## V_O defect in the interface region of a-Al2O3 on a-InGaZn4O7, layer: amorphous InGaZn4O7, distance from interface 1: 3.7 Å, bonded atoms: 1 In + 3 Zn
HISS results
remark: one site in one model; a metastable level in HSE06; the same calculation in HSE06 missed its lab check
ε(+1/0) − E_VBM, a-InGaZn4O7: 2.07 eV

## oxygen vacancy with incorporated sulfur near the interface between amorphous HfO2 and the amorphous InGaZn4O7 beneath it, 0.2 Å deep in a-HfO2, measured from interface 1
DFT-r2SCAN results
remark: one site in one model; a metastable level in HSE06; includes a wider rearrangement of the stack; the same calculation in HSE06 missed its lab check
ε(+3/+2) − E_VBM, a-InGaZn4O7: 0.99 eV
ε(+1/0) − E_VBM, a-InGaZn4O7: 0.67 eV